* tetragonal CaRuN (No. 131): SCAN+rVV10 formation energy from the elements -0.57 eV per atom